DFT results

Compound & Symmetry & Method & Remark & ΔE_mix vs. P-42m SnGeSi6 and P-42m SnGePb6 [meV per atom] \\
\hline
GePb3Si3Sn & Cm, monoclinic & SCAN & doubtful: the cell and its end members may not have kept one structure & 204.9 \\